Mn2Ga2Si, (0001)-oriented slab, approximately 10 Å thick, indexed in the ordered unit cell, with Pb on the outermost Ga sites by vdW-DF-cx → net magnetization 0.61 μB/atom
Fe3B (010) [No. 62], d_slab = 6.5 Å by r2SCAN → net magnetization 1.98 μB/atom